{"formula": "wurtzite AlN", "sg": "P63mc", "case": "Y on Al's site next to interstitial H, charge 0, spin 1/2, about Cs symmetry, nucleus: Al with 4 N at 1.85 to 1.93 Å and 1 H at 2.00 Å, 2.0 Å from the atom with the most spin, mean of 2 alike", "xc": "HSE06", "remark": "this charge is never the stable one; the isotropic part lacks core polarization", "smallest-magnitude principal component of A(²⁷Al) [MHz]": -8.32, "aluminum-27 A-tensor principal value ranked second by magnitude [MHz]": -10.7, "largest-magnitude principal value of the ²⁷Al hyperfine tensor [MHz]": -11.0}
{"formula": "sapphire (alumina)", "case": "pair made of Ca substituting for Al and Hf substituting for Al, charge -1, spin 1/2, about C3 symmetry, nucleus: Al with 6 O at 1.85 to 1.98 Å, 5.12 Å from the atom with the most spin, mean of 3 alike", "xc": "HSE06", "remark": "the isotropic part lacks core polarization", "smallest-magnitude principal component of A(²⁷Al) [MHz]": 1.57, "aluminum-27 A-tensor principal value ranked second by magnitude [MHz]": 1.64, "largest-magnitude principal value of the ²⁷Al hyperfine tensor [MHz]": 2.22}